DFT results

Task: estimate the LAK with a full core hole on r2SCAN geometries result for an O atom (neighbours Ga at 1.86 Å (which has 4 O), Ga at 2.02 Å (5 O), In at 2.24 Å (6 O), In at 2.37 Å (5 O); 3.37 Å from the defect) at an O vacancy (charge 0; the missing O was bonded to 2 Ga and 1 Zn; nearest metals Zn at 1.5 Å, Ga at 1.5 Å, Ga at 2.6 Å, In at 3.3 Å and In at 3.8 Å) in low-density amorphous InGaZnO4 (5.24 g/cm³) (remark: such values missed their lab check; a learned potential made the glass; includes a lasting rearrangement of the glass).
Answer: O K-edge NEXAFS onset shift referenced to the same atom without the defect -0.35 eV and change in oxygen K-edge X-ray absorption centroid energy from that of the same atom without the defect 0.33 eV

Task: estimate the r2SCAN with half a core hole result for an O atom (of a hydroxyl; neighbours Ga at 2.08 Å (which has 5 O), Ga at 2.13 Å (5 O), In at 2.20 Å (6 O); H at 1.000 Å; 1.0 Å from the defect) at interstitial H (charge +1; as a hydroxyl; nearest metals In at 2.5 Å, In at 2.5 Å, In at 2.7 Å, Ga at 2.7 Å and Ga at 2.7 Å) in amorphous ternary oxide containing indium and gallium in a mole ratio of 1 to 2 (remark: such values missed their lab check; a learned potential made the glass).
Answer: O K-edge NEXAFS onset shift referenced to the same atom without the defect 1.63 eV and change in oxygen K-edge X-ray absorption centroid energy from that of the same atom without the defect 1.23 eV

Q: What does r2SCAN with half a core hole give for an O atom (of a hydroxyl; neighbours Ga at 1.87 Å (which has 4 O), In at 2.07 Å (6 O); H at 1.019 Å; 1.02 Å from the defect) at interstitial H (charge +1; as a hydroxyl; nearest metals Ga at 2.4 Å, In at 2.6 Å, In at 2.9 Å, In at 2.9 Å and In at 3.1 Å) in non-crystalline In–Ga–Zn oxide with [In]:[Ga]:[Zn] = 3:2:1 (remark: such values missed their lab check; a learned potential made the glass; includes a lasting rearrangement of the glass)?
A: The O K-edge NEXAFS onset shift referenced to the same atom without the defect is 1.60 eV and the change in oxygen K-edge X-ray absorption centroid energy from that of the same atom without the defect is 1.90 eV.

Task: estimate the r2SCAN with a full core hole result for an O atom (neighbours Ga at 1.88 Å (which has 4 O), Ga at 1.96 Å (4 O), Zn at 2.15 Å (3 O), In at 2.16 Å (5 O); 2.33 Å from the defect) at an O vacancy (charge 0; the missing O was bonded to 2 In, 1 Ga and 1 Zn; nearest metals Zn at 1.7 Å, Ga at 2.0 Å, In at 2.4 Å, In at 2.6 Å and Ga at 3.2 Å) in non-crystalline In–Ga–Zn oxide with [In]:[Ga]:[Zn] = 4:1:1 (remark: such values missed their lab check; a learned potential made the glass).
Answer: O K-edge NEXAFS onset shift referenced to the same atom without the defect -0.35 eV and change in oxygen K-edge X-ray absorption centroid energy from that of the same atom without the defect -0.22 eV

Q: What does r2SCAN with a full core hole give for the O atom (of those within 4 Å) whose 1s level changes most at an O vacancy (charge +2) in amorphous In-Ga-Zn oxide (In:Ga:Zn = 1:1:2) (remark: such values missed their lab check; a learned potential made the glass; some sites aren't minima in HSE06; most sites include a lasting rearrangement of the glass)?
A: The E_onset(defect) − E_onset(defect-free) for the O K edge of the same atom, averaged over 35 sites is -0.21 eV, the chemical shift of the O K absorption edge onset relative to the same atom with no defect (bottom of the range over 35 sites) is -1.32 eV, the shift of the O K-edge absorption threshold with respect to the same atom in the absence of the defect, maximum across 35 sites is 0.91 eV, the 1σ dispersion of the change in onset position of the oxygen K absorption edge over 35 sites is 0.45 eV, the mean change in the oxygen K-edge X-ray absorption onset energy of the same atom on introducing the defect (3 sites coordinated to 1 Ga and 2 Zn) is -0.68 eV and the mean change in the oxygen K-edge X-ray absorption onset energy of the same atom on introducing the defect (5 sites coordinated to 1 Ga and 3 Zn) is 0.18 eV.

Task: estimate the LAK with a full core hole on r2SCAN geometries result for an O atom (neighbours Ga at 1.88 Å (which has 4 O), Zn at 1.93 Å (4 O), Zn at 2.09 Å (4 O), Zn at 2.10 Å (4 O); 1.54 Å from the defect) at an O vacancy (charge +2; the missing O was bonded to 1 Ga and 3 Zn; nearest metals Zn at 1.8 Å, Zn at 2.1 Å, Zn at 2.3 Å, Ga at 2.5 Å and Zn at 3.2 Å) in amorphous ternary oxide containing gallium and zinc in a mole ratio of 1 to 5 (remark: such values missed their lab check; a learned potential made the glass).
Answer: O K-edge NEXAFS onset shift referenced to the same atom without the defect 0.20 eV and change in oxygen K-edge X-ray absorption centroid energy from that of the same atom without the defect -0.02 eV

Q: What does LAK with a full core hole on r2SCAN geometries give for an O atom (neighbours Ga at 1.80 Å (which has 4 O), Zn at 1.91 Å (4 O), Zn at 1.92 Å (5 O); 3.78 Å from the defect) at an O vacancy (charge 0; the missing O was bonded to 2 Ga and 1 Zn; nearest metals Ga at 1.0 Å, Ga at 2.0 Å, Zn at 2.4 Å, Zn at 3.1 Å and Zn at 3.6 Å) in amorphous In-Ga-Zn oxide (In:Ga:Zn = 1:3:6) (remark: such values missed their lab check; a learned potential made the glass)?
A: The O K-edge NEXAFS onset shift referenced to the same atom without the defect is -0.07 eV and the change in oxygen K-edge X-ray absorption centroid energy from that of the same atom without the defect is 0.00 eV.

Task: estimate the r2SCAN with half a core hole result for an O atom (neighbours Ga at 1.85 Å (which has 4 O), Ga at 1.88 Å (4 O), Ga at 1.89 Å (5 O); 3.83 Å from the defect) at an O vacancy (charge +2; the missing O was bonded to 1 In and 2 Ga; nearest metals Ga at 2.1 Å, In at 2.1 Å, Ga at 2.6 Å, Ga at 3.0 Å and In at 3.5 Å) in non-crystalline In–Ga–Zn oxide with [In]:[Ga]:[Zn] = 1:4:1 (remark: such values missed their lab check; a learned potential made the glass).
Answer: O K-edge NEXAFS onset shift referenced to the same atom without the defect 0.38 eV and change in oxygen K-edge X-ray absorption centroid energy from that of the same atom without the defect -0.27 eV

Q: What does r2SCAN with a full core hole give for an O atom (neighbours Ga at 1.84 Å (which has 4 O), Zn at 1.90 Å (4 O), Zn at 1.91 Å (4 O); 3.25 Å from the defect) at an O vacancy (charge 0; the missing O was bonded to 2 In and 1 Ga; nearest metals In at 1.3 Å, In at 1.8 Å, Ga at 2.9 Å, Zn at 3.3 Å and Zn at 3.5 Å) in amorphous In-Ga-Zn oxide (In:Ga:Zn = 1:3:2) (remark: such values missed their lab check; a learned potential made the glass)?
A: The O K-edge NEXAFS onset shift referenced to the same atom without the defect is -0.33 eV and the change in oxygen K-edge X-ray absorption centroid energy from that of the same atom without the defect is 0.14 eV.

Task: estimate the r2SCAN with half a core hole result for an O atom (neighbours Ga at 1.85 Å (which has 4 O), Ga at 1.86 Å (4 O), Zn at 2.00 Å (4 O); 3.36 Å from the defect) at an O vacancy (charge +2; the missing O was bonded to 2 Ga and 1 Zn; nearest metals Zn at 2.1 Å, Ga at 2.3 Å, Ga at 2.9 Å, Ga at 3.0 Å and Zn at 3.7 Å) in amorphous In-Ga-Zn oxide (In:Ga:Zn = 1:2:1) (remark: such values missed their lab check; a learned potential made the glass).
Answer: O K-edge NEXAFS onset shift referenced to the same atom without the defect -0.17 eV and change in oxygen K-edge X-ray absorption centroid energy from that of the same atom without the defect 0.40 eV

Task: estimate the r2SCAN with a full core hole result for an O atom (neighbours Ga at 1.83 Å (which has 4 O), Ga at 1.84 Å (4 O), Zn at 1.94 Å (4 O); 2.25 Å from the defect) at an O vacancy (charge 0; the missing O was bonded to 2 Ga and 1 Zn; nearest metals Ga at 1.4 Å, Ga at 1.7 Å, Zn at 2.3 Å, Ga at 3.1 Å and Ga at 3.1 Å) in amorphous ternary oxide containing gallium and zinc in a mole ratio of 2 to 1 (remark: such values missed their lab check; a learned potential made the glass).
Answer: O K-edge NEXAFS onset shift referenced to the same atom without the defect 0.38 eV and change in oxygen K-edge X-ray absorption centroid energy from that of the same atom without the defect 0.09 eV

Task: estimate the LAK with a full core hole on r2SCAN geometries result for an O atom (of a hydroxyl; neighbours Zn at 2.01 Å (which has 4 O), Zn at 2.04 Å (4 O), Zn at 2.05 Å (4 O); H at 0.969 Å; 0.97 Å from the defect) at interstitial H (charge +1; as a hydroxyl; nearest metals Zn at 2.4 Å, Zn at 2.5 Å, Zn at 2.6 Å, Zn at 3.2 Å and Zn at 3.2 Å) in amorphous ternary oxide containing gallium and zinc in a mole ratio of 1 to 2 (remark: such values missed their lab check; a learned potential made the glass).
Answer: O K-edge NEXAFS onset shift referenced to the same atom without the defect 1.63 eV and change in oxygen K-edge X-ray absorption centroid energy from that of the same atom without the defect 0.81 eV

Task: estimate the LAK with a full core hole on r2SCAN geometries result for an O atom (of a hydroxyl; neighbours In at 2.19 Å (which has 6 O), In at 2.23 Å (6 O), In at 2.40 Å (5 O); H at 0.980 Å; 0.98 Å from the defect) at interstitial H (charge +1; as a hydroxyl; nearest metals In at 2.6 Å, In at 2.6 Å, In at 2.9 Å, In at 3.2 Å and Ga at 3.4 Å) in amorphous ternary oxide containing indium and gallium in a mole ratio of 2 to 1 (remark: such values missed their lab check; a learned potential made the glass).
Answer: O K-edge NEXAFS onset shift referenced to the same atom without the defect 1.84 eV and change in oxygen K-edge X-ray absorption centroid energy from that of the same atom without the defect 0.44 eV

Task: estimate the r2SCAN with a full core hole result for an O atom (neighbours In at 2.05 Å (which has 4 O), In at 2.09 Å (5 O), In at 2.10 Å (6 O); 2.91 Å from the defect) at an O vacancy (charge 0; the missing O was bonded to 4 In; nearest metals In at 1.9 Å, In at 2.1 Å, In at 2.3 Å, In at 2.8 Å and In at 3.9 Å) in a-In2O3 (remark: such values missed their lab check; a learned potential made the glass; the structure isn't a minimum in HSE06; it may ionize in a larger cell).
Answer: O K-edge NEXAFS onset shift referenced to the same atom without the defect -0.47 eV and change in oxygen K-edge X-ray absorption centroid energy from that of the same atom without the defect -0.10 eV

Task: estimate the r2SCAN with a full core hole result for an O atom (of a hydroxyl; neighbours In at 2.12 Å (which has 5 O), In at 2.14 Å (5 O); H at 0.981 Å; 0.98 Å from the defect) at interstitial H (charge +1; as a hydroxyl; nearest metals In at 2.6 Å, In at 2.7 Å, In at 2.7 Å, Zn at 2.9 Å and Ga at 3.0 Å) in non-crystalline In–Ga–Zn oxide with [In]:[Ga]:[Zn] = 3:1:2 (remark: such values missed their lab check; a learned potential made the glass; the structure isn't a minimum in HSE06).
Answer: O K-edge NEXAFS onset shift referenced to the same atom without the defect 1.88 eV and change in oxygen K-edge X-ray absorption centroid energy from that of the same atom without the defect 1.17 eV